Task: estimate the HSE06 result for the Al 2p3/2 core level of InAl2Sb3 in Cc.
Answer: binding energy relative to the valence band maximum 73.00 eV

Q: What does r²SCAN+rVV10 give for La1 Rb1 S2 in #166 (at 600 K)?
A: The a-axis lattice thermal conductivity of a single 100 nm grain is 1.6 W/m-K, the lattice thermal conductivity κ$_L$ of an individual 100 nm crystallite along the b axis is 1.6 W/m-K and the lattice contribution to the thermal conductivity along c within one grain of size 100 nm is 0.88 W/m-K.

Q: What does r²SCAN + spin-orbit coupling give for mobile holes (h⁺) in As1 Ba1 F1 Zn1 in #129 (remark: The undoped crystal's own electrons and holes change the coefficient by 10 μV/K or more up to 10¹⁸ per cm³ at 600 K and up to 10¹⁹ at 900 K, and the second set's often at heavier doping and lower temperature too. Those values, of which some even have their sign reversed, hang on the gap, and on giving electrons and holes the same relaxation time. r2SCAN usually makes a gap too narrow. HSE06 gives these bands a gap of 0.91 eV)?
A: The 900 K Seebeck coefficient when doped to 1e+18 carriers per cubic centimeter is -98 μV/K, the 900 K Seebeck coefficient when doped to 1e+19 carriers per cubic centimeter is 270 μV/K, the 900 K Seebeck coefficient when doped to 1e+20 carriers per cubic centimeter is 273 μV/K and the 900 K Seebeck coefficient when doped to 1e+21 carriers per cubic centimeter is 104 μV/K.

Task: estimate the r²SCAN+rVV10 result for C2H12N6O8S2Zn in I-42d (remark: has imaginary modes; without LO-TO splitting).
Answer: top zone-centre optical mode 3655 1/cm

Task: estimate the r²SCAN+U result for monoclinic BiCrO$_3$ (at 300 K).
Answer: percentage ratio of third-order to harmonic forces under classical thermal sampling 14, percentage share of four-phonon interactions in the scattering of heat-conducting phonons 11 and coherences' conductivity κ$_C$ as a percentage of total lattice thermal conductivity 13

Q: What does r²SCAN give for Ba1 Be1 F1 O4 P1 in #9 (at 600 K)?
A: The heat-carrier mean free path (median) is 2.2 nm, the median heat-carrier speed is 2.0 km s⁻¹ and the median relaxation time τ of the heat carriers is 1.4 ps.

Task: estimate the r²SCAN result for BaIr2O6 in P-31m.
Answer: Ir-projected spin moment magnitude from a calculation with spin-orbit coupling 0.00 Bohr magnetons

Q: What does r²SCAN give for N2 Te1 Th2 in #139?
A: The highest polar LO phonon frequency is 612 1/cm.

Task: estimate the r²SCAN + spin-orbit coupling result for holes in La6UO12 in R-3 (remark: The holes are so heavy that they may hop rather than move in bands, which the calculation assumes).
Answer: 600 K Seebeck coefficient when doped to 1e+18 carriers per cubic centimeter 837 μV/K, 600 K Seebeck coefficient when doped to 1e+19 carriers per cubic centimeter 639 μV/K, 600 K Seebeck coefficient when doped to 1e+20 carriers per cubic centimeter 440 μV/K and 600 K Seebeck coefficient when doped to 1e+21 carriers per cubic centimeter 239 μV/K

Task: estimate the r²SCAN + spin-orbit coupling result for conduction-band electrons in Ho1 K1 S2 in #166.
Answer: 600 K Seebeck coefficient when doped to 1e+18 carriers per cubic centimeter -626 μV/K, 600 K Seebeck coefficient when doped to 1e+19 carriers per cubic centimeter -428 μV/K, 600 K Seebeck coefficient when doped to 1e+20 carriers per cubic centimeter -236 μV/K and 600 K Seebeck coefficient when doped to 1e+21 carriers per cubic centimeter -84 μV/K

Task: estimate the r²SCAN result for Al1 In1 S4 Zn1 in #82.
Answer: √⟨u_c²⟩ of Zn at 298 K 0.116 Å, rms thermal displacement of Zn atoms normal to the c axis at 298 K 0.108 Å, √⟨u_c²⟩ of In at 298 K 0.111 Å, rms thermal displacement of In atoms normal to the c axis at 298 K 0.100 Å, √⟨u_c²⟩ of Al at 298 K 0.092 Å and rms thermal displacement of Al atoms normal to the c axis at 298 K 0.104 Å

Task: estimate the r²SCAN result for the Nb 3d core level of Ca2Nb2O7 in Fd-3m (reference: niobium, in space group 229).
Answer: binding energy relative to the valence band maximum 206.04 eV, XPS chemical shift 3.74 eV, initial-state component of the XPS chemical shift 2.11 eV and final-state part of the XPS binding energy shift 1.63 eV

Task: estimate the r²SCAN result for Li1 O4 P1 Sr1 in #169 (at 600 K).
Answer: percentage ratio of third-order to harmonic forces under classical thermal sampling 21, percentage share of four-phonon interactions in the scattering of heat-conducting phonons 20 and coherences' conductivity κ$_C$ as a percentage of total lattice thermal conductivity 51

Task: estimate the r²SCAN result for Al1 O6 Y3 in #148.
Answer: energy above hull (E$_{hull}$) 59 meV atom⁻¹, cohesive energy 7.00 eV/atom and ρ$_{calc}$ 4.96 g cm⁻³

Task: estimate the HSE06 + spin-orbit coupling result for conduction-band electrons in wadeite-type K$_2$Si$_4$O$_9$.
Answer: 300 K Seebeck coefficient when doped to 1e+18 carriers per cubic centimeter -395 μV/K, 300 K Seebeck coefficient when doped to 1e+19 carriers per cubic centimeter -205 μV/K and 300 K Seebeck coefficient when doped to 1e+20 carriers per cubic centimeter -61 μV/K

Task: estimate the r²SCAN result for C4 O1 Ti5 in #166.
Answer: maximum phonon energy 90 meV